NpSbTe [P4/nmm], neutral missing Np atom (VNp), 24-atom simulation cell by HSE => highest spin moment of any atom 3.720 Bohr magnetons
monoclinic KAgCl3 [C2/c, monoclinic], Rb at the K position, 1 out of 6 by HISS (remark: doubtful: the cells may differ in a second way, such as a distortion that only some of them made, so their differences needn't come from the stated change) => calculated maximum gap around the Fermi energy 3.649 eV, calculated energy gap between occupied and unoccupied states 0.880 eV
Ti2Te3 [R-3], I substituting for Te, 1 in 18 by HSE => DOS near EF (about ±0.4 eV) 0.446 states/eV per atom
K₃ScF₆ [C2/m] by evGW0@PBEsol => calculated bandgap energy 10.72 eV
Ga₈PAs₇ [Cmm2], neutral antisite As on the Ga sublattice (AsGa) (site 4 of 4), 32-atom supercell, referenced to the pure elements by DFT-LDA (remark: doubtful: it includes the strain energy of another functional's geometry) => E_form 2.13 eV
TiTaMoRh(110) surface [F-43m], 11.1 Å thick layer by GGA-PBEsol => surface energy 2.78 J/m2
CsKCdSn [Amm2], neutral Cs interstitial, 32-atom cell by r2SCAN+D3(BJ)+SOC => calculated maximum gap around the Fermi energy 0.386 eV, calculated energy gap between occupied and unoccupied states 0.000 eV
Cs₂CdAsH [P2₁/m] by PET-OMat-S (machine-learned potential) => G_Hill 6.96 GPa, E_VRH 17.81 GPa, Poisson's ratio (Hill) 0.279, speed of sound (longitudinal, polycrystalline) 2.336 km s⁻¹, transverse elastic wave velocity in the polycrystal 1.294 km s⁻¹, θD from elastic constants 129.6 K
Hf3TiS5Se3 [Cm], sheet, 1 layer by HSE06+D3(BJ) => electron band mass 0.53 m₀
SnHfSe3 [P21/m], sheet, 1 layer by r²SCAN (remark: doubtful: it includes the strain energy of another functional's geometry) => heat of formation -1.03 eV per atom
Li₂BF₅ [Fddd], Si on the B site (SiB), 1-in-4 replacement by SOGGA => total magnetic moment per cell 1 Bohr magnetons, highest spin moment of any atom 0.283 Bohr magnetons
Sr2Rh4NiSb3 [C222] by PBEsol+DMFT => maximum long-time d-shell magnetic moment in the paramagnetic phase 0.432 Bohr magnetons, largest unscreened (instantaneous) d-shell local moment 1.157 Bohr magnetons
HfB(001) surface [Cmcm], 11.2 Å thick layer by optB86b-vdW (remark: doubtful: it includes the strain energy of another functional's geometry) => surface energy 3.04 J/m2
Ti₂FeCoSb₂ [P-4m2], Nb on the Ti site (NbTi), 1-in-8 replacement by PBEsol+DMFT => maximum long-time d-shell magnetic moment in the paramagnetic phase 0.701 Bohr magnetons, largest unscreened (instantaneous) d-shell local moment 1.776 Bohr magnetons
Hf₆VSb₂ [P31m], neutral interstitial C atom (Cᵢ), 27-atom simulation cell by r²SCAN => maximum host-atom displacement 0.652 angstrom
LaHfNO2 [I212121], C substituting for N, 1 in 6 by GGA-PBEsol => energy of substitution 4.50 eV
SnPtS2Te2 [P3m1], Br substituting for S (site 1 of 2), 1 in 8 by vdW-DF3-opt1 => DOS near EF (about ±0.4 eV) 0.385 states/eV per atom
Sc₄GeN₃ [P6₃/mmc], Sn on the Ge site (SnGe), 1-in-6 replacement by HSE => DOS near EF (about ±0.4 eV) 0.160 states/eV per atom
hexagonal YGaO₃ [P6₃cm], Nb on the Ga site (NbGa), 1-in-6 replacement by GGA-PBEsol => energy of substitution -0.13 eV
LaYbH₂O₄ [Pm] by PBE0 (remark: doubtful: it includes the strain energy of another functional's geometry) => mixing enthalpy with respect to P21/m YbHO₂ and P21/m LaHO₂ 31.04 meV atom⁻¹
Li₂PdSb [F-43m] by r2SCAN+D3(BJ) => DOS near EF (about ±0.4 eV) 0.291 states/eV per atom
TiFeSi [Pnma] by DFT-LDA => DOS near EF (about ±0.4 eV) 0.595 states/eV per atom
ScPdAuZn(110) surface [F-43m], 6.8 Å thick layer by HISS+SOC (remark: doubtful: it includes the strain energy of another functional's geometry) => surface energy 1.23 J/m2
HfZr₃NbN₅ [I4mm], neutral interstitial C atom (Cᵢ), 50-atom simulation cell by r²SCAN (remark: doubtful: the cells may differ in a second way, such as a distortion that only some of them made, so their differences needn't come from the stated change) => DOS near EF (about ±0.4 eV) 0.266 states/eV per atom
ZrTa₂C₃ [Immm] by r²SCAN => length of lattice vector a 3.207 angstrom, unit-cell parameter b 4.547 angstrom, unit cell dimension c 9.628 angstrom
AuCuZn₂(100) surface [Pmmn], 6.6 Å thick layer by HSE (remark: doubtful: it includes the strain energy of another functional's geometry) => surface energy 0.90 J/m2
PbVAsO₆ [P312], neutral missing O atom (Va_O), 27-atom simulation cell by r2SCAN+rVV10 => calculated maximum gap around the Fermi energy 0.688 eV, calculated energy gap between occupied and unoccupied states 0.307 eV
Cs₄HgP₂ [R-3m] by r²SCAN => heat of formation -0.50 eV per atom
NdCu₂In [Fm-3m] by GGA-PBEsol => magnetization M 0.82 μ_B/atom
In₃GaSe₂S₂ [P3m1], As on the S site (AsS) (site 4 of 4), 1-in-12 replacement by DFT-LDA (remark: doubtful) => total magnetic moment per cell 0.483 Bohr magnetons, highest spin moment of any atom 0.122 Bohr magnetons
Sc₂PdAu(110) surface [P4/mmm], 9.4 Å thick layer by HISS (remark: doubtful) => DOS near EF (about ±0.2 eV) 0.564 states/eV per atom
Rb₂NbCl₆ [Fm-3m] by PBEsol+DMFT => maximum long-time d-shell magnetic moment in the paramagnetic phase 0.912 Bohr magnetons, largest unscreened (instantaneous) d-shell local moment 1.591 Bohr magnetons